| compound | space group | theory | result |
|---|---|---|---|
| Ca₂GeTe₃ | Immm, orthorhombic | r2SCAN+rVV10 shifted to the HSE06 gap | real refractive index (589 nm) 3.42 |
| BaRuV₂O₈ | P-3, trigonal | r2SCAN shifted to the HSE06 gap | real refractive index (589 nm) 1.74; absorption coefficient at 589 nm from direct transitions 17 per μm |
| AgPdPtF₆ | P4₂nm, tetragonal | r2SCAN shifted to the HSE06 gap | real refractive index (589 nm) 0.91 |
| LiPuBr₃ | P2₁/m, monoclinic | r2SCAN+rVV10 shifted to the HSE06 gap | real refractive index (589 nm) 1.49 |
| Ag₅Fe₂F₁₂ | C2/m, monoclinic | r2SCAN+U shifted to the HSE06 gap | real refractive index (589 nm) 1.80 |
| BaBiTe2F | P4/nmm | r2SCAN shifted to the HSE06 gap + spin-orbit coupling | real refractive index (589 nm) 2.09 |
| CoP₂O₇ | P2₁, monoclinic | r2SCAN+U shifted to the HSE06 gap | refractive index at 32° from [001] at a wavelength of 589 nm 2.32; RI at 589 nm (along b) 2.49; 589 nm refractive index along an indicatrix axis inclined at 15° to a 2.68 |
| AgRhF₆ | P2₁/c, monoclinic | r2SCAN shifted to the HSE06 gap | real refractive index (589 nm) 1.47 |